Calculated properties

When the band of the antisymmetric deformation of CH3 bonded to Si (10 modes per cell) at the reacting site after the step O-H* + SiMe3(NMe2) → O-SiMe3* + HNMe2 on α-cristobalite SiO2(101) with 2.4 OSiMe3 and 2.4 OH per nm² (1.6 nm² cell) is calculated with r²SCAN+rVV10 (remark: not checked against measurements; one of several forms of this termination; the product may have lower forms), the infrared band strength per cell for out-of-plane polarisation is 7.8 km/mol.